DFT results

Task: estimate the DFT-LDA result for Pd2SnGe [#31].
Answer: ΔHf -0.54 eV/atom

Task: estimate the DFT (PBE) result for Ni3ZnPt2 [#12].
Answer: ΔHf -0.18 eV/atom

Task: estimate the SevenNet-0+D3(BJ) (machine-learned potential) result for a sheet of Sb4Se3Te3 [Pm] (1 layer).
Answer: ΔHf -0.12 eV/atom

Q: What does DFT-LDA give for a sheet of MoSn2S6 [R-3] (1 layer)?
A: The ΔHf is -0.50 eV/atom.

Task: estimate the DFT (PBEsol) result for NaCu4S3O [#156].
Answer: ΔHf -0.40 eV/atom

Task: estimate the MACE-MPA-0 (machine-learned potential) result for Li2CdSiO4 [#25].
Answer: ΔHf -2.01 eV/atom

Task: estimate the r2SCAN meta-GGA result for CdMgZnO3 [#1].
Answer: ΔHf -1.89 eV/atom

Q: What does AM05 give for Pt3In5Ga [#119] (remark: doubtful: it includes the strain energy of another functional's geometry)?
A: The ΔHf is -0.40 eV/atom.

Task: estimate the vdW-DF-C09 result for Hf2ZrSe6 [#12].
Answer: ΔHf -1.41 eV/atom

Task: estimate the DFT (PBE) result for Na4PdAu3Pb4 [C222] (remark: doubtful: it includes the strain energy of another functional's geometry).
Answer: ΔHf -0.22 eV/atom

Q: What does SevenNet-l3i5 (machine-learned potential) give for Cu2HfP2 [#164]?
A: The ΔHf is -0.63 eV/atom.

Q: What does SevenNet-0 (machine-learned potential) give for SnGeSb4Te4S4 [#8] (remark: doubtful: it includes the strain energy of another functional's geometry)?
A: The ΔHf is -0.17 eV/atom.